r²SCAN+rVV10 gives an unsupported 13-cation-layer slab model of the rutile (P42/mnm) GeO₂ (001) surface (bare) (remark: not checked against measurements) a surface excess stress parallel to the cell edge of length 4.40 Å (positive values indicate tension) of 5.02 N/m, a surface stress ⊥ 4.40 Å cell edge (+ tensile, − compressive) of 5.02 N/m and an absolute shear surface stress along the 4.40 Å lattice vector of 7.05 N/m.